Calculated properties

Compound, Space group, Case, Theory, Remark, Result
B2 InPd, -, "Al-for-In substitution, 1/16 substitution", r2SCAN meta-GGA, -, density of electronic states g(E) within roughly 0.4 eV on either side of the Fermi level 0.323 states/eV per atom
B6P2AsSb3, P3m1, -, r2SCAN meta-GGA, -, a-axis length 3.502 Å; unit cell dimension c 17.17 Å
Al3CuCo(11-20) surface, R3m, 5.5 Å thick, HSE06 hybrid DFT, doubtful, electron work function 4.2 eV
Hf2N2O, P21/m, "(010) surface, 3.4 Å film", HSE06 hybrid DFT, -, calculated minimum direct energy gap 3.298 eV
Al2AuCuSe4, I-4, -, HSE06 hybrid DFT, -, "Hill-averaged shear modulus GH 24.51 GPa; Hill-averaged Young's modulus 65.48 GPa; Poisson's ratio (Voigt–Reuss–Hill average) 0.336; speed of sound (longitudinal, polycrystalline) 4.174 km s⁻¹; transverse sound velocity vt of the polycrystalline aggregate 2.076 km s⁻¹; θD from the mean sound velocity 243.9 K"
AuPd2RhBa6, R3, "neutral Pd vacancy (next to 6 Ba and 1 Rh), 30-atom simulation cell", v2-sregTM, -, density of electronic states g(E) within roughly 0.4 eV on either side of the Fermi level 0.667 states/eV per atom
CoFe3, Cmmm, "neutral Fe vacancy (site 1 of 3), 32-atom supercell, Co-rich conditions", r2SCAN+rVV10, doubtful: it includes the strain energy of another functional's geometry, defect formation energy 2.6 eV
IrMgGe(100) surface, P4/nmm, 10.2 Å thick, GGA-PBEsol, -, γ_surf 1.4 J/m2
Zn2Fe(001) surface, Cmcm, 6.3 Å thick, HSE06 hybrid DFT, -, total magnetic moment per atom 1.0 μ_B/atom
SrGeN2(001) surface, P21/c, 5.2 Å thick, SCAN+rVV10, -, electron affinity (EA) 1.8 eV
InNb5(110) surface, P4/mmm, 9.6 Å thick, r2SCAN meta-GGA, -, γ_surf 2.0 J/m2
Ga4N2AsSb, P-4m2, "neutral Ga-on-Sb antisite, 32-atom simulation cell, with respect to the elemental phases", r2SCAN meta-GGA, doubtful, defect formation energy -0.5 eV
Bi2PdCs2, Cmcm, -, GGA-PBEsol, -, volume 40 A^3/atom
trirutile Ta2ZnO6, -, "Mn-for-Ta substitution, 1/8 substitution", GGA-PBEsol, -, total magnetization of the cell 2.075 μB; maximum site-projected spin moment 2.153 μB
MoReSe4, Pmmn, "sheet, 1 layer", MS-PBEl, doubtful: it includes the strain energy of another functional's geometry, ΔHf -0.3 eV/atom
Ga6CrLa2(110) surface, Fm-3m, 12.6 Å thick, HSE06 hybrid DFT, not the ground state, electron work function 4.0 eV